Computed values

| crystal | system | functional | remark | result |
|---|---|---|---|---|
| clean (0001) surface of ruthenium | dicarbonyl(cyclopentadienyl)cobalt adsorbed on a full inhibitor layer of bis(dimethylamino)dimethylsilane (bound by SiMe2(NMe2)2 → SiC6H17N2* + ½ H2; 1.9 per nm²), less one molecule per cell,, 1.57 nm² cell | transition-state theory on r²SCAN+rVV10 | not checked against measurements; with estimated vibrations | Arrhenius activation energy of molecular desorption at 250 °C 3.45 eV; log10 of the prefactor of molecular desorption in s⁻¹ at 250 °C 18.6; log10 k_des (k_des in s⁻¹) for desorption of the intact molecule at 150 °C -22.5; log10 k_des (k_des in s⁻¹) for desorption of the intact molecule at 250 °C -14.6; log10 k_des (k_des in s⁻¹) for desorption of the intact molecule at 350 °C -9.3 |
| OH-terminated amorphous SiO2 (4.1 OH nm⁻²) | MoCl5 adsorbed on a full inhibitor layer of (tert-butyl)(dimethylamino)dimethylsilane (bound by SiMe2(tBu)(NMe2) + H* → SiC6H15* + C2H7N; 2.1 per nm²), less one molecule per cell,, 1.45 nm² cell | transition-state theory on HSE06-D3(BJ)//r²SCAN+rVV10 | not checked against measurements; one patch of a glass that a learned potential made; the slab has a lower form; with estimated vibrations | Arrhenius activation energy of molecular desorption at 400 °C 0.87 eV; log10 k_des (k_des in s⁻¹) for desorption of the intact molecule at 250 °C 9.4; log10 k_des (k_des in s⁻¹) for desorption of the intact molecule at 400 °C 11.3; log10 k_des (k_des in s⁻¹) for desorption of the intact molecule at 550 °C 12.5 |
| OH-terminated amorphous HfO2 (6.7 OH nm⁻²) | butanoic acid adsorbed, 1.19 nm² cell | transition-state theory on rev-vdW-DF2//r²SCAN+rVV10 | not checked against measurements; one patch of a glass that a learned potential made | Arrhenius activation energy of molecular desorption at 250 °C 1.26 eV; log10 k_des (k_des in s⁻¹) for desorption of the intact molecule at 150 °C 3.4; log10 k_des (k_des in s⁻¹) for desorption of the intact molecule at 250 °C 6.3; log10 k_des (k_des in s⁻¹) for desorption of the intact molecule at 350 °C 8.2; log10 k_des (k_des in s⁻¹) for desorption of the intact molecule at 450 °C 9.6 |
| a-Si3N4 with 4.3 NH2/nm² and 4.3 NH/nm² | bis(ethylcyclopentadienyl)ruthenium adsorbed on a full inhibitor layer of 2,2,6,6-tetramethyl-3,5-heptanedione (enol) (bound by Hthd + NH2* → C11H19O2* + NH3; 1.7 per nm²), less one molecule per cell,, 1.16 nm² cell | transition-state theory on optB88-vdW//r²SCAN+rVV10 | not checked against measurements; crowded by its periodic images; one patch of a glass that a learned potential made; the reference layer relaxed to a lower form; the slab has a lower form; with estimated vibrations | Arrhenius activation energy of molecular desorption at 250 °C 1.24 eV; log10 k_des (k_des in s⁻¹) for desorption of the intact molecule at 150 °C 3.5; log10 k_des (k_des in s⁻¹) for desorption of the intact molecule at 250 °C 6.3; log10 k_des (k_des in s⁻¹) for desorption of the intact molecule at 350 °C 8.2 |
| pristine TiN(100) | butyl(dimethylamino)dimethylsilane adsorbed, 1.16 nm² cell | transition-state theory on optB88-vdW//r²SCAN+rVV10 | not checked against measurements; crowded by its periodic images | Arrhenius activation energy of molecular desorption at 250 °C 1.43 eV; log10 k_des (k_des in s⁻¹) for desorption of the intact molecule at 150 °C 3.5; log10 k_des (k_des in s⁻¹) for desorption of the intact molecule at 250 °C 6.7; log10 k_des (k_des in s⁻¹) for desorption of the intact molecule at 350 °C 8.9; log10 k_des (k_des in s⁻¹) for desorption of the intact molecule at 450 °C 10.5 |
| clean (110) surface of molybdenum | MoCl5 adsorbed on a full inhibitor layer of acetic acid (bound by AcOH → C2H3O* + O* + ½ H2; 3.9 per nm²), 1.54 nm² cell | transition-state theory on optB88-vdW//r²SCAN+rVV10 | not checked against measurements; with estimated vibrations | Arrhenius activation energy of molecular desorption at 400 °C 1.87 eV; log10 k_des (k_des in s⁻¹) for desorption of the intact molecule at 250 °C 0.0; log10 k_des (k_des in s⁻¹) for desorption of the intact molecule at 400 °C 4.1; log10 k_des (k_des in s⁻¹) for desorption of the intact molecule at 550 °C 6.6 |
| clean (110) surface of tungsten | ethanol adsorbed, 1.13 nm² cell | transition-state theory on rev-vdW-DF2//r²SCAN+rVV10 | this method missed its lab check on desorption | Arrhenius activation energy of molecular desorption at 250 °C 0.86 eV; log10 k_des (k_des in s⁻¹) for desorption of the intact molecule at 150 °C 6.1; log10 k_des (k_des in s⁻¹) for desorption of the intact molecule at 250 °C 8.0; log10 k_des (k_des in s⁻¹) for desorption of the intact molecule at 350 °C 9.4; log10 k_des (k_des in s⁻¹) for desorption of the intact molecule at 450 °C 10.3 |
| bare C54 TiSi2(001) surface | tricarbonyl(1,3-cyclohexadiene)ruthenium adsorbed, 1.57 nm² cell | transition-state theory on r²SCAN+rVV10 | not checked against measurements; includes a rearrangement of the surface; the adsorbed molecule has a nearly broken bond; the slab has a lower form | Arrhenius activation energy of molecular desorption at 250 °C 3.21 eV; log10 of the prefactor of molecular desorption in s⁻¹ at 250 °C 21.6; log10 k_des (k_des in s⁻¹) for desorption of the intact molecule at 150 °C -16.6; log10 k_des (k_des in s⁻¹) for desorption of the intact molecule at 250 °C -9.3; log10 k_des (k_des in s⁻¹) for desorption of the intact molecule at 350 °C -4.4; log10 k_des (k_des in s⁻¹) for desorption of the intact molecule at 450 °C -0.8 |
| clean (111) surface of copper | tetrakis(ethylmethylamido)hafnium adsorbed on a full inhibitor layer of 3-hexyne (bound by hexyne → C6H9* + ½ H2; 2.7 per nm²), less one molecule per cell,, 1.48 nm² cell | transition-state theory on optB88-vdW//r²SCAN+rVV10 | not checked against measurements; with estimated vibrations | Arrhenius activation energy of molecular desorption at 250 °C 1.20 eV; log10 k_des (k_des in s⁻¹) for desorption of the intact molecule at 150 °C 6.1; log10 k_des (k_des in s⁻¹) for desorption of the intact molecule at 250 °C 8.9; log10 k_des (k_des in s⁻¹) for desorption of the intact molecule at 350 °C 10.7 |
| hydroxylated ZrO2(-111) in the monoclinic phase, with 4.5 bridging OH/nm² | acetylacetone (enol) adsorbed, 1.33 nm² cell | transition-state theory on optB88-vdW//r²SCAN+rVV10 | not checked against measurements | Arrhenius activation energy of molecular desorption at 250 °C 1.12 eV; log10 k_des (k_des in s⁻¹) for desorption of the intact molecule at 150 °C 5.1; log10 k_des (k_des in s⁻¹) for desorption of the intact molecule at 250 °C 7.7; log10 k_des (k_des in s⁻¹) for desorption of the intact molecule at 350 °C 9.4; log10 k_des (k_des in s⁻¹) for desorption of the intact molecule at 450 °C 10.6 |
| clean (0001) surface of cobalt | butylphosphonic acid adsorbed, 1.47 nm² cell | transition-state theory on r²SCAN+rVV10 | - | Arrhenius activation energy of molecular desorption at 250 °C 1.71 eV; log10 of the prefactor of molecular desorption in s⁻¹ at 250 °C 19.2; log10 k_des (k_des in s⁻¹) for desorption of the intact molecule at 150 °C -1.2; log10 k_des (k_des in s⁻¹) for desorption of the intact molecule at 250 °C 2.7; log10 k_des (k_des in s⁻¹) for desorption of the intact molecule at 350 °C 5.3; log10 k_des (k_des in s⁻¹) for desorption of the intact molecule at 450 °C 7.2 |